Computed values

A barium–strontium defect pair (Ba_Hf–Sr_Hf) in m-hafnium oxide (charge -2, on the O site with 3 Hf at 2.04 to 2.14 Å, atom: Ba with 8 O at 2.35 to 3.29 Å, part of the defect) was studied in r²SCAN ΔSCF (remark: such values missed their lab check, which had only other elements), where its ΔEB(Ba 3d) relative to Ba_Hf (q = -2) equals 1.19 eV, its initial-state Ba 3d binding-energy shift with respect to the Ba_Hf defect with charge -2 equals 1.24 eV and its final-state contribution to the Ba 3d core-level shift relative to Ba on the Hf site in charge state -2 equals -0.05 eV.